Simulation summary

Within r2SCAN meta-GGA, Th$_{3}$Si$_{2}$ (P4/mbm) is found to have a N(E) within ~0.2 eV of E$_{F}$ of 0.793 states/eV per atom.
Within DFT (PBE), neutral titanium on the ruthenium site (TiRu) in TiRuO$_{4}$ (P-42$_{1}$m) (simulation box of 24 atoms) is found to have a mean radial displacement of the defect's first coordination shell (positive outward) of -0.018 Å and a largest displacement magnitude among host-lattice atoms of 0.096 Å.
Within DFT (PBE), the (010) surface of CoWP (Pnma) (7.5 Å slab) is found to have a N(E) within ~0.2 eV of E$_{F}$ of 0.986 states/eV per atom.
Within r2SCAN meta-GGA, Ba substituting for Rb in RbCsSb2O6 (Fm-3m, #225) (1 of 4 replaced) is found to have a N(E) within ~0.4 eV of E$_{F}$ of 0.031 states/eV per atom.